Computed values

| crystal | space group | system | functional | surface formation energy [J/m^2] |
|---|---|---|---|---|
| nickel disilicide | Fm$\bar{3}$m, cubic | (111) slab, 15.6 Å thin film | vdW-DF-cx | 1.40 |
| TiSe | Pnma | (010) surface, 6.8 Å film | SevenNet-l3i5 (machine-learned potential) | 0.76 |
| PbPdSr$_4$ | Pmn2$_1$, orthorhombic | (100) slab, 8.0 Å thin film | PET-OMat-S (machine-learned potential) | 0.34 |
| umangite (Cu$_3$Se$_2$) | - | (100) slab, 12.5 Å thin film | GGA-PBEsol | 1.15 |